Calculated properties

crystal  space group  functional  magnetic moment [μB/atom]
BaGa2H2  P-3m1  r²SCAN+rVV10  0.00
ZnGe5As2  P-4m2  r²SCAN+rVV10  0.00